B4 MgSe(10-10) surface, film thickness 18.3 Å
functional: RPBE+D3
IP: 6.25 eV